When GaSrS3 [P-1] (absolute temperature 300 K) is calculated with DFT-r2SCAN, the κ_L,a is 1.6 W m-1 K-1, the b-axis lattice thermal conductivity is 2.1 W m-1 K-1 and the κ_ph ∥ c is 2.2 W m-1 K-1.
When CdLi2SiO4 [Pmn21] (absolute temperature 600 K) is calculated with DFT-r2SCAN, the κ_L,a is 4.2 W m-1 K-1, the b-axis lattice thermal conductivity is 2.1 W m-1 K-1 and the κ_ph ∥ c is 3.2 W m-1 K-1.
We ran r2SCAN+rVV10 on GaAgGeSe4 [I-4] (absolute temperature 600 K) and found that its κ_L,a is 1.1 W m-1 K-1, its b-axis lattice thermal conductivity is 1.1 W m-1 K-1 and its κ_ph ∥ c is 1.2 W m-1 K-1.
When WMoTeSe3 [P-6m2] (at 300 K) is calculated with r2SCAN+rVV10, the κ_L,a is 42 W m-1 K-1, the b-axis lattice thermal conductivity is 42 W m-1 K-1 and the κ_ph ∥ c is 1.3 W m-1 K-1.